Simulation summary

According to ωB97M-V//ωB97X-D3(BJ), the gas-phase dissociative electron attachment e⁻ + Ge(CH2tBu)Cl3 → GeCl3 + CH2tBu⁻ (remark: not checked against measurements) has a thermodynamic threshold energy at 0 K of 3.17 eV.
According to r2SCAN+rVV10, polar o-Hf0.5Zr0.5O2 with 6.25% of the cations replaced by La and 1.56% of the O sites left vacant as compensation (clamped to the polar phase's (111) plane at -1% biaxial strain, in its own lowest orientation, one quasi-random Hf15Zr15La2O63 cell) (remark: not checked against measurements) has a min(apc, bpc, cpc) of 5.050 angstrom, an intermediate-length cell edge in the pseudocubic setting of 5.101 angstrom and a max(apc, bpc, cpc) of 5.254 angstrom.
According to r2SCAN+rVV10, isolated W atom on a suspended pristine 1H-MoTe2 monolayer (remark: not checked against measurements; a trap on the path costs more to leave; assumes that the spin changes freely) has an activation energy for penetration of the sheet from the site where it lands of 0.37 eV.
According to LAK on r2SCAN geometries, an O atom (bonded to 3 Ga and 1 Zn; to 2 Ga and 1 Zn without the defect; 2.46 Å from the defect) at an O vacancy holding one H (charge -1; as H on metal; the missing O was bonded to 2 Ga and 1 Zn; nearest metals Ga at 1.4 Å, Zn at 1.5 Å, Ga at 2.1 Å, Zn at 3.1 Å and Ga at 3.3 Å) in amorphous oxide of Ga and Zn in the atomic ratio 2:1 (remark: such values missed their lab check; a learned potential made the glass; metals trap two of the electrons, and in HSE06 such forms are almost never as stable as charge +1) has a nuclear quadrupole coupling constant C_Q of ¹⁷O of 2.41 MHz.
At the RPBE on r2SCAN geometries level, slip by 1/6[11-2] on (111) in Cu (space group Fm-3m) (beside an intrinsic fault, as in twinning) (remark: not checked against measurements) shows an unstable SFE with respect to the perfect crystal, out-of-plane relaxation only of 174 mJ/m² and a total fault energy after complete slip with respect to the perfect lattice (normal relaxation only) of 40.7 mJ/m².
According to r²SCAN, a free-standing (110) slab, 1.05 nm thick, of cubic RuAl (space group Pm-3m, cubic) (5 atomic layers, with 7.9 Cl atoms/nm² adsorbed in an ordered layer on the top face, 300 K, current along [001]) (remark: not checked against measurements; magnetic here, unlike the bulk, perhaps spuriously; functionals differ widely on its moments; the adsorbed atoms are so close that they probably repel and overlap) has a ballistic conductance per unit width at E − EF = -0.2 eV of 17.1 G₀/nm, a ballistic conductance per unit width at E − EF = -0.1 eV of 16.2 G₀/nm, a ballistic conductance per unit width at E − EF = +0.1 eV of 13.3 G₀/nm and a ballistic conductance per unit width at E − EF = +0.2 eV of 11.3 G₀/nm.
According to HSE06-D3(BJ)//r2SCAN+rVV10, the etch step (*O)2SiF2 + HBr(g) → (*O)SiBrF2 + *OH (HBr breaking the Si-O back bond) on α-quartz SiO2(0001) with 9.7 geminal silanols per nm² (1.44 nm² cell) (remark: not checked against measurements) has an adsorption energy E_ads before reaction (negative = exothermic) of -0.52 eV, an energy of reaction (infinitely separated reactants to product) of 0.67 eV and a reaction energy from separated reactants to product at the most favorable site found of 0.31 eV.
At the HSE level, N on O's site near the interface of amorphous SiO2 on amorphous InGaZnO4 (model 2) (1.8 Å into the amorphous SiO2 from interface 1) (remark: one site in one model; this method missed its lab check) shows a thermodynamic transition level ε(+2/+1) relative to the valence band maximum of amorphous InGaZnO4 of 0.96 eV, a thermodynamic transition level ε(+1/0) relative to the valence band maximum of amorphous InGaZnO4 of 1.45 eV and a thermodynamic transition level ε(0/-1) relative to the valence band maximum of amorphous InGaZnO4 of 2.48 eV.